DFT results

Crystal & Space group & System & Theory & Strain energy per atom [meV atom⁻¹] & Shear stress τ [GPa] \\
\hline
RbBrF$_2$ & P6$_3$/mmc & +0.75% shear strain between [0001] and [1-100] & DFT-LDA & -0.004 & -0.019 \\